Calculated properties

crystal & system & theory & remark & E$_{TS}$ − E(DB⁰) − E(HCl, gas) [eV] \\
\hline
a Ge dangling bond (backed by three O) near the interface of GeO2 on Ge(001) & 3.7 Å into the amorphous GeO2 from interface 2, total charge 0, reaction: Ge• + HCl → Ge-Cl + H & HSE06 & one path at one site in one model; the released atom ends up bonded, not free; an end point may not be fully relaxed; more than one step, with one saddle converged; not checked against measurements & 1.38 \\
a Si dangling bond (backed by three N) near the interface of Si3N4 on the polar faces of Al0.25Ga0.75N & 1.0 Å into the amorphous Si3N4 from interface 2, the N face, (000-1), of Al0.25Ga0.75N against Si3N4, total charge 0, reaction: among the atoms of Si• + HCl, a step that breaks N-Si and Si-H and forms N-H and Si-Cl & r2SCAN & one path at one site in one model; a more direct path may be much lower; not checked against measurements & 1.15 \\